NiPd in R-3m, No. 166
functional: r²SCAN
formation energy: 0.1 eV/atom

Tl2Ti2O5 in Pbam, No. 55
functional: r²SCAN
formation energy: -2.4 eV/atom

Zn7CrTa16O48 in Cmmm
functional: r2SCANh
formation energy: -2.8 eV/atom

NaCu5V2O12 in Pn-3
functional: r²SCAN
formation energy: -1.4 eV/atom

Sc2Hf5Ti2N10 in Cmcm
functional: r²SCAN
formation energy: -2.0 eV/atom

InAlO3 in R-3, No. 148
functional: r²SCAN
formation energy: -2.5 eV/atom

Bi25VO40 in C2
functional: r²SCAN
formation energy: -1.4 eV/atom

CaAg2GeS4 in I-42m, No. 121
functional: r²SCAN
formation energy: -0.8 eV/atom

InCrNbO7 in Pca21, No. 29
functional: r2SCAN+rVV10
formation energy: -2.1 eV/atom

Ba2SnTe4 in Ama2
functional: r2SCAN+rVV10
formation energy: -1.3 eV/atom

ScNbFeAl3 in P63mc, No. 186
functional: r²SCAN
formation energy: -0.4 eV/atom

Ag2O in Fd-3m, No. 227
functional: r²SCAN
formation energy: 0.1 eV/atom
measured: Ag2O (Pn-3m): formation enthalpy = -0.1073 eV/atom (298.15 K)

Sc4Ta3C7 in R-3m, No. 166
functional: r²SCAN
formation energy: -0.7 eV/atom

Ag3Ga2Te5 in Imm2
functional: r²SCAN
formation energy: -0.3 eV/atom

CsTi3W6Si18N36 in P-6m2, No. 187
functional: r²SCAN
formation energy: -1.1 eV/atom

Ca3Sc8In3S16 in R-3m, No. 166
functional: r²SCAN
formation energy: -2.0 eV/atom

LaNiO3 in P21/m, No. 11
functional: r²SCAN
formation energy: -2.3 eV/atom

Nb3C2 in Fddd, No. 70
functional: r²SCAN
formation energy: -0.6 eV/atom

Sc3Hf6Ti3AsTe23 in P31m
functional: revTPSS
formation energy: -0.8 eV/atom

NbRh5 in Cmmm, No. 65
functional: r²SCAN
formation energy: -0.4 eV/atom

BaLaY4O8 in Pmn21, No. 31
functional: GGA-PBEsol
formation energy: -3.4 eV/atom

Ba8Ru4TaW3O24 in Pm-3m, No. 221
functional: r²SCAN
formation energy: -2.6 eV/atom

CaAg4PbBi2Cr16O56 in I4, No. 79
functional: r²SCAN
formation energy: -1.6 eV/atom

FeGaCrO4 in P4122, No. 91
functional: r2SCAN+U
formation energy: -2.1 eV/atom